DFT results

Within Stillinger-Weber (force field), zinc blende cadmium(II) telluride ((001) plane strained biaxially by -1.5%) is found to have a strain energy of 2.312 meV per atom and an avg. in-plane stress (+ = tension) of -0.728 GPa.